{"formula": "SnPbS2 (tin lead sulfide)", "sg": "P4/mmm, No. 123", "case": "(110) surface plane, 8.8 Å thick", "xc": "LAK", "valence band maximum below the vacuum level [eV]": 3.64}
{"formula": "LiMg2 intermetallic", "sg": "P63/mmc, No. 194", "case": "(0001) surface plane, 22.7 Å thick", "xc": "r2SCAN+D3(BJ)", "density of states N(E) averaged over approximately EF ± 0.2 eV [states/eV per atom]": 0.420}
{"formula": "wurtzite CdS", "sg": "P63mc", "case": "Te substituting for S, 1 in 24", "xc": "DFT-LDA", "remark": "doubtful: it includes the strain energy of another functional's geometry", "substitution energy [eV]": 0.82}
{"formula": "NaCl-type ytterbium telluride", "case": "(001) surface plane, 6.2 Å thick", "xc": "r2SCAN+D4", "remark": "4f levels left out", "valence band maximum below the vacuum level [eV]": 5.19}
{"formula": "HfZrSe3Te", "sg": "Pm", "case": "sheet, 1 layer", "xc": "PBE+D3(BJ)", "remark": "doubtful", "density of states N(E) averaged over approximately EF ± 0.2 eV [states/eV per atom]": 0.131}
{"formula": "In3AsSb2", "sg": "P3m1", "case": "Pb substituting for In (next to 3 As and 1 Sb), 16.7% Pb", "xc": "r2SCAN meta-GGA", "density of states N(E) averaged over approximately EF ± 0.4 eV [states/eV per atom]": 0.147}
{"formula": "ordered Ga0.125Al0.875N", "sg": "Pm, No. 6", "case": "neutral vacant nitrogen site (site 1 of 8), relative to the pure elements, supercell of 32 atoms", "xc": "DFT (PBE)", "remark": "doubtful: it includes the strain energy of another functional's geometry", "defect formation enthalpy ΔHf [eV]": 5.69}
{"formula": "Ga2In2GeO8", "sg": "P1, No. 1", "case": "mercury substituting for gallium (6-fold site), sublattice concentration 1/4", "xc": "DFT (PBEsol)", "lattice parameter a [Å]": 3.294, "lattice constant b [Å]": 6.540, "cell length c [Å]": 7.986, "mean dopant-site bond length (CN = 6) [Å]": 2.324, "atomic volume change ΔΩ/Ω0 [%]": 2.976}
{"formula": "InGaAlN3 (indium gallium aluminum nitride)", "sg": "Cm, No. 8", "case": "+1.5% biaxial strain in the (11-20) plane", "xc": "DFT (PBE)", "lattice parameter a [Å]": 5.408, "lattice constant b [Å]": 3.053, "cell length c [Å]": 7.723}
{"formula": "ordered VCl1.5Br1.5", "case": "atomically thin sheet", "xc": "HSE06 hybrid DFT", "remark": "doubtful: the cells may differ in a second way, such as a distortion that only some of them made, so their differences needn't come from the stated change", "computed width of the largest electronic gap close to EF [eV]": 1.556, "computed HOMO-LUMO energy gap ΔEHL [eV]": 1.542}
{"formula": "SiGe", "sg": "R-3m", "case": "O substituting for Ge, 1 in 14", "xc": "DFT (PBEsol)", "lattice parameter a [Å]": 3.851, "cell length c [Å]": 19.19, "mean dopant-site bond length (CN = 4) [Å]": 2.294, "atomic volume change ΔΩ/Ω0 [%]": -3.636}
{"formula": "Fe4SeTe3", "sg": "Amm2", "case": "sheet, 2 layers", "xc": "PBE+D3(BJ)", "remark": "doubtful", "WF [eV]": 4.26}
{"formula": "manganese sulfide", "sg": "R-3m, No. 166", "xc": "RPBE", "largest on-site spin moment [Bohr magnetons]": 4.107, "lab value": "MnS (α, Fm-3m): ordered moment 5 μB (for Mn, 4.2 K)"}
{"formula": "Al2O3", "case": "(0001) film, about 11 Å thick, with In for the outermost Al", "xc": "DFT (PBE)", "valence band maximum below the vacuum level [eV]": 4.50}
{"formula": "La4N2Se3", "sg": "Pnnm, No. 58", "xc": "DFT (PBE)", "formation enthalpy [eV/atom]": -1.84}
{"formula": "ordered SnS1.75Se0.25", "sg": "Pm, No. 6", "case": "antimony substituting for tin (site 4 of 4), sublattice concentration 1/8", "xc": "r2SCAN+D3(BJ)", "remark": "doubtful: the moment doesn't fit the electron count, so bands are partly filled on this k-mesh", "net spin magnetization integrated over the cell [Bohr magnetons]": 0.557, "largest on-site spin moment [Bohr magnetons]": 0.092}